Calculated properties

MoSi$_2$ in P4/mmm by PBEsol => ρ × λ parallel to the c axis 6.067 10⁻¹⁶ Ω m²
ScSbS in P4/nmm by r2SCAN => ρ × λ parallel to the c axis 215.2 10⁻¹⁶ Ω m²